Computed values

orthorhombic MgAgZn in Imma, No. 74 was studied in DFT (PBEsol), where its mean density of states in a window of roughly ±0.2 eV centred on EF equals 0.259 states/eV per atom, its orientationally averaged unscreened plasma frequency equals 6.460 eV and its direction-averaged resistivity scaling figure of merit (ρ0λ) equals 12.90 10⁻¹⁶ Ω m².
Cs2RbCdF6 in C2/m was studied in DFT (PBEsol), where its mean density of states in a window of roughly ±0.2 eV centred on EF equals 0.874 states/eV per atom.
orthorhombic PtPd₃ in Cmmm, No. 65 was studied in WC, where its mean density of states in a window of roughly ±0.2 eV centred on EF equals 2.034 states/eV per atom, its mean magnitude of the group velocity on the Fermi surface equals 2.679 10⁵ m/s and its relative energy E_rel (reference: Pm3̄m structure) equals -0.31 meV atom⁻¹.
tetragonal Ca₃Ag₂Ga in P4/mmm, No. 123 was studied in DFT-LDA, where its mean density of states in a window of roughly ±0.2 eV centred on EF equals 0.590 states/eV per atom.